{"compound": "KNaBeGeCl6", "space_group": "R3", "system": "+2% equibiaxial strain in (0001)", "method": "HSE06", "strain normal to the (0001) plane [%]": -2.805}